Computed values

crystal  symmetry  functional  450 nm reflectance [%]  550 nm reflectance [%]  633 nm reflectance [%]  650 nm reflectance [%]
HgKSb  P63/mmc  r²SCAN+rVV10  45  44  34  33
Ag4Sb  I4/m  DFT-r2SCAN  62  66  65  64
Ca3Ge4Pt2  C2/m  DFT-r2SCAN  46  46  53  53
AgInLaZn  F-43m  DFT-r2SCAN  48  58  68  68
CaIn6Pt  P4/mmm  DFT-r2SCAN  67  65  62  61
IrPtRhY3Zn3  P-6  DFT-r2SCAN  51  51  56  58
Au6Cu2Ge  C2/m  DFT-r2SCAN  57  64  71  72
Au2Cu3Pt  Cmmm  DFT-r2SCAN  55  63  68  69
InNi4U  F-43m  DFT-r2SCAN  53  51  51  51
TiTaCrMn  F-43m  DFT-r2SCAN  55  54  50  49
AgGa  R-3m  DFT-r2SCAN  78  79  80  80
Al3Ba5In2Sn  P-6m2  DFT-r2SCAN  48  47  50  50